hexagonal BrCl2Cs3 (P-6m2, hexagonal) by DFT (LDA) => electron effective mass 0.39 m₀
NaBiPb2O6 (C2/m) by DFT (LDA) => electron effective mass 0.53 m₀
monoclinic PbSe2Sn4Te6Zn3 (Pm, monoclinic) by DFT-r2SCAN (remark: doubtful: the gap is so narrow that the bands may be inverted) => electron effective mass 0.14 m₀
ZrTiO4 (Pmmm) by DFT-r2SCAN (remark: doubtful) => electron effective mass 0.96 m₀
rock-salt SrO (Fm-3m) by vdW-DF2 => electron effective mass 0.53 m₀; vs experiment: electron mass 0.77 m_e (polaron, Hall mobility)
tetragonal B2SnTe4 (I422, tetragonal) by DFT-r2SCAN => electron effective mass 0.33 m₀
orthorhombic C4H10N2O4 (P212121, orthorhombic) by rVV10 => electron effective mass 3.34 m₀
chalcopyrite AgGaS2, biaxially strained by +1.2% in the (100) plane by DFT-PBEsol => electron effective mass 0.13 m₀
orthorhombic Ge2Se3Sn2Te (Amm2, orthorhombic) by rVV10 => electron effective mass 0.26 m₀
hexagonal LiS (P63/mmc, hexagonal) by TPSS => electron effective mass 0.51 m₀
rhombohedral CsF2I (R-3m, rhombohedral) by DFT-r2SCAN => electron effective mass 0.91 m₀
monoclinic C2F2O4Xe (C2/m, monoclinic), biaxially strained by -3% in the (100) plane by HSE06+D3(BJ) => electron effective mass 2.21 m₀
trigonal CdS (P3m1, trigonal) by DFT-PBEsol => electron effective mass 0.12 m₀; vs experiment: CdS (wurtzite, P63mc): electron mass 0.208 m_e
orthorhombic As2Sr3 (Fdd2, orthorhombic) by DFT-PBEsol => electron effective mass 0.18 m₀
Cd2Mg3S3Se2 (Imm2), +1.6% biaxial strain in the (010) plane by BEEF-vdW => electron effective mass 0.20 m₀
trigonal AgCsF6Ge (P312, trigonal) by DFT-PBEsol => electron effective mass 0.63 m₀